Computed values

compound, space group, functional, VBM splitting between the two spin channels [eV], CBM splitting between the two spin channels [eV]
monoclinic Mg₄NiO₅, "C2/m, No. 12", GW (G₀W₀@r²SCAN), 0.22, 0.49